Relaxed structures from a DFT study of F on O's site next to S on O's site in SiO2 (P3221)

They can include metastable forms and reference structures, such as a clean host or a free molecule. Learned potentials proposed many of the starting structures, and made any amorphous part.

A periodic cell (FO94SSi48, charge -1), relaxed in HSE06:
144
Lattice="-12.4556 4.3147 0 -2.4911 -12.9442 0 7.4733 4.3147 10.9336" pbc="T T T"
Si -6.1 -10.599 0.023
Si -3.71 -6.41 0.048
Si -11.163 -2.085 0.007
Si -6.164 -2.065 0.015
Si -1.154 -2.021 0.049
O -11.999 -6.1 0.505
O -7.166 -6.162 0.604
O -4.71 -10.25 0.743
O -2.281 -6.094 0.72
O -9.739 -1.811 0.714
O -4.738 -1.812 0.714
O -12.167 2.511 0.722
O -7.232 2.529 0.688
O -12.241 -2.51 1.122
O -7.232 -2.506 1.133
O -9.697 1.726 1.098
O -4.731 1.842 1.079
O -4.742 -6.875 1.204
O -9.618 -6.839 1.156
O -2.224 -2.391 1.194
S -2.14 -11.516 1.471
Si -11.093 -6.559 1.759
Si -1.216 -6.594 1.831
Si -6.19 -6.527 1.834
Si -8.657 -2.246 1.828
Si -11.105 2.017 1.826
Si -6.143 2.09 1.801
Si -3.666 -2.164 1.87
Si -4.036 -10.44 2.259
O -1.706 -7.968 2.486
O -11.604 -7.903 2.49
O -9.118 -3.609 2.544
O -11.631 0.65 2.501
O -6.626 0.723 2.515
O -4.081 -3.524 2.626
O -6.773 -7.739 2.697
O -6.055 -5.246 2.796
O -11.018 -5.384 2.871
O -8.505 -1.078 2.927
O -3.615 -0.958 2.93
O -1.807 0.987 2.879
O -6.03 3.251 2.909
F -5.364 -9.821 3.036
O -1.067 -5.438 2.954
O 1.558 -1.194 2.976
Si -2.707 -8.82 3.461
Si -10.095 -4.302 3.623
Si -5.064 -4.304 3.635
Si -0.126 -4.319 3.628
Si -7.533 -0.002 3.633
Si -9.993 4.292 3.616
Si -7.676 -8.592 3.724
Si -2.753 0.101 3.796
O -3.585 -7.703 4.299
O -11.022 -3.179 4.31
O -1.047 -3.181 4.302
O -8.708 -7.544 4.4
O -5.996 -3.262 4.429
O -8.468 1.057 4.396
O 1.537 0.957 4.479
O -1.733 -9.489 4.602
O -3.8 1.025 4.607
O -4.179 -5.162 4.667
O -6.579 -0.725 4.713
O -8.972 3.607 4.67
O -9.2 -4.997 4.769
O 0.802 -4.987 4.769
O -1.801 -0.704 4.827
O -4.412 3.65 4.961
Si -3.724 -6.532 5.39
Si -1.207 -2.054 5.447
Si -8.749 -6.365 5.491
Si 1.292 -6.363 5.45
Si -6.14 -2.064 5.489
Si 1.272 2.201 5.453
Si -8.607 2.261 5.456
Si -3.798 2.299 5.595
O -2.321 -6.234 6.138
O 0.223 -1.763 6.13
O -7.298 -6.136 6.156
O -9.753 -1.786 6.185
O -4.727 -1.817 6.218
O -7.21 2.51 6.214
O -2.309 2.561 6.169
O 2.633 2.576 6.25
O -4.824 -6.938 6.509
O 0.21 -6.856 6.536
O 2.72 -2.456 6.538
O 0.167 1.767 6.549
O -2.221 -2.589 6.579
O -7.251 -2.473 6.58
O -7.31 6.189 6.645
O -4.729 1.871 6.845
Si -1.212 -6.602 7.246
Si 1.291 -2.227 7.243
Si -6.215 -6.61 7.255
Si -8.675 -2.254 7.295
Si -3.635 -2.318 7.296
Si -1.237 2.064 7.269
Si -6.217 2.079 7.405
Si 3.722 2.12 7.35
O -4.07 -3.726 7.939
O 0.807 -3.598 7.94
O -1.636 -7.959 8.002
O -9.15 -3.643 7.957
O -6.726 0.699 8.046
O -1.731 0.71 7.989
O -4.256 5.012 8.012
O 3.288 0.735 8.056
O -6.013 -5.436 8.345
O -1.063 -5.407 8.322
O 3.906 -5.446 8.444
O -3.502 -1.173 8.422
O 1.417 -1.082 8.372
O -1.049 3.21 8.393
O -6.172 3.243 8.522
O 3.875 3.272 8.472
Si 2.404 -8.605 9.131
Si -5.066 -4.338 9.053
Si -0.126 -4.313 9.05
Si -2.609 -0.03 9.121
Si 2.35 -0.014 9.132
Si -0.099 4.297 9.101
Si -7.614 -0.037 9.172
Si -5.147 4.311 9.161
O -5.932 -3.13 9.649
O -1.082 -3.226 9.764
O -1.029 5.412 9.792
O 1.55 -7.467 9.867
O 3.886 -3.272 9.89
O -3.557 1.042 9.858
O 1.409 1.075 9.852
O -6.048 5.393 9.93
O -4.199 -5.038 10.224
O 0.814 -4.987 10.168
O 3.248 -0.753 10.248
O -6.618 -0.692 10.246
O -1.631 -0.701 10.215
O -4.149 3.581 10.197
O 0.825 3.603 10.226
O 5.862 3.611 10.189
Si -6.043 -2.066 10.889
Si -1.151 -2.079 10.9
Si -1.177 6.555 10.919

A periodic cell (FO94SSi48, charge -1), relaxed in DD-r2SCAN (41.7% exact exchange):
144
Lattice="-12.2604 4.2471 0 -2.4521 -12.7414 0 7.3562 4.2471 10.7833" pbc="T T T"
Si -6.001 -10.404 0.023
Si -3.632 -6.281 0.042
Si -10.968 -2.017 0.002
Si -6.052 -2.001 0.011
Si -1.122 -1.966 0.049
O -11.784 -6.009 0.483
O -7.014 -6.048 0.546
O -7.074 2.494 0.633
O -4.618 -10.057 0.726
O -2.196 -5.998 0.682
O -9.527 -1.772 0.655
O -4.615 -1.759 0.662
O -11.928 2.451 0.676
O -11.99 -2.457 1.147
O -9.492 1.689 1.11
O -4.62 1.798 1.093
O -4.631 -6.762 1.203
O -9.428 -6.715 1.164
O -7.063 -2.47 1.155
O -2.146 -2.358 1.212
S -2.086 -11.365 1.446
Si -10.907 -6.479 1.74
Si -6.092 -6.457 1.789
Si -1.172 -6.503 1.809
Si -8.505 -2.238 1.796
Si -3.601 -2.164 1.836
Si -10.908 1.956 1.801
Si -6.043 2.023 1.77
Si -3.977 -10.296 2.229
O -1.67 -7.877 2.42
O -11.412 -7.83 2.43
O -11.453 0.596 2.442
O -6.554 0.653 2.425
O -9.005 -3.602 2.451
O -4.057 -3.541 2.505
O -6.711 -7.692 2.564
O -6.003 -5.239 2.815
O -1.832 0.926 2.784
O -10.879 -5.339 2.872
O -8.398 -1.117 2.932
O -5.975 3.134 2.915
F -5.293 -9.695 3.012
O -1.069 -5.381 2.952
O 1.528 -1.216 2.965
O -3.588 -1.025 2.952
Si -2.672 -8.679 3.41
Si -9.961 -4.235 3.566
Si -5.016 -4.248 3.572
Si -0.14 -4.248 3.586
Si -7.443 -0.01 3.579
Si -9.848 4.219 3.57
Si -7.584 -8.47 3.655
Si -2.746 0.082 3.75
O -3.551 -7.541 4.187
O -10.863 -3.085 4.214
O -1.045 -3.089 4.211
O -8.582 -7.389 4.295
O -5.922 -3.16 4.304
O -8.363 1.081 4.286
O 1.491 0.979 4.38
O -3.781 1.026 4.523
O -1.725 -9.295 4.58
O -4.128 -5.034 4.64
O -9.07 -4.878 4.728
O 0.773 -4.868 4.748
O -6.496 -0.665 4.689
O -8.852 3.591 4.662
O -1.779 -0.649 4.804
O -4.345 3.632 4.902
Si -3.644 -6.408 5.306
Si -8.587 -6.242 5.405
Si 1.297 -6.24 5.379
Si -6.019 -2.009 5.403
Si -1.158 -1.994 5.376
Si -8.45 2.237 5.385
Si 1.277 2.191 5.382
Si -3.72 2.287 5.505
O -2.224 -6.139 6.001
O -7.124 -6.034 6.017
O 0.286 -1.73 6.008
O -2.215 2.516 6.016
O -9.538 -1.755 6.063
O -4.588 -1.799 6.076
O -7.033 2.453 6.086
O 2.659 2.544 6.12
O -4.691 -6.834 6.451
O 0.268 -6.751 6.49
O -2.118 -2.542 6.533
O -7.074 -2.444 6.522
O 2.739 -2.435 6.499
O 0.226 1.75 6.509
O -7.129 6.092 6.588
O -4.591 1.868 6.787
Si -6.096 -6.523 7.146
Si -1.172 -6.523 7.141
Si 1.297 -2.216 7.148
Si -3.552 -2.3 7.19
Si -8.507 -2.239 7.192
Si -1.204 2.017 7.157
Si 3.696 2.072 7.246
Si -6.088 2.027 7.3
O -1.629 -7.881 7.847
O -4.012 -3.702 7.797
O -9.007 -3.62 7.818
O 0.774 -3.578 7.801
O -1.727 0.667 7.83
O -6.607 0.647 7.9
O 3.228 0.69 7.903
O -4.209 4.904 7.86
O -1.073 -5.36 8.24
O -5.938 -5.376 8.254
O -3.476 -1.18 8.33
O 1.383 -1.101 8.293
O -1.076 3.134 8.301
O 3.843 -5.392 8.356
O -6.095 3.159 8.431
O 3.808 3.192 8.387
Si -5.006 -4.261 8.923
Si -0.159 -4.24 8.926
Si 2.356 -8.46 9.007
Si -7.5 -0.03 9.043
Si -2.598 -0.018 8.984
Si 2.3 -0.006 9.005
Si -0.131 4.235 8.966
Si -5.092 4.254 9.028
O -5.851 -3.03 9.467
O -1.102 -3.129 9.59
O -1.039 5.382 9.6
O 1.515 -7.293 9.685
O 3.818 -3.17 9.706
O -3.53 1.076 9.681
O 1.374 1.108 9.675
O -5.986 5.359 9.742
O -4.16 -4.91 10.121
O 0.761 -4.86 10.074
O 3.192 -0.688 10.143
O -6.524 -0.636 10.146
O -1.628 -0.639 10.097
O -4.104 3.581 10.093
O 0.773 3.591 10.119
O 5.754 3.608 10.099
Si -5.938 -2.014 10.73
Si -1.126 -2.013 10.74
Si -1.148 6.48 10.76
